Simulation summary

## amorphous InGaZnO<sub>4</sub>, Zn atom (bonded to 4 O; 2.56 Å from the defect) at interstitial H (charge +1; as a hydroxyl; nearest metals Zn at 2.3 Å, Zn at 2.6 Å, Zn at 2.6 Å, Zn at 2.7 Å and Ga at 2.8 Å)
r2SCAN results
remark: not checked against measurements; a learned potential made the glass; without the cell's charged background, about 0.2 eV higher per unit of positive charge; with the core hole its sign may differ
initial-state ΔBE(Zn 1s) vs. the Zn mean in the defect-free film: -0.02 eV
Zn 1s BE shift (initial state only, same atom, defective minus pristine): -0.03 eV